Computed values

Q: What does RPA+ on r²SCAN's orbitals give for Be migration by the interstitial mechanism in C (diamond-cubic, charge +2)?
A: The 3D migration barrier is 1.40 eV.

Task: estimate the DFT-HSE06 result for the (013) surface of CaFeOSe (space group Pnma) (ending in O over Fe, from the bulk band edges).
Answer: CBM depth below vacuum 2.11 eV

Q: What does r²SCAN+rVV10 give for the (210) face of Ga4SbAs3 (space group P-43m) (outermost layer a half layer of Ga, subsurface SbAs and, on the other side, outermost layer a half layer of Ga, subsurface Ga and 2 As)?
A: The avg. surface energy γs is 1.05 J/m^2 and the mean tensile surface stress τ (in-plane average) is 1.4 N/m.

Task: estimate the DFT-r2SCAN result for the (110) surface of Pd5As (space group C2/m) (ending in Pd over Pd, As, Pd, Pd and Pd).
Answer: surface energy γ 1.28 J/m^2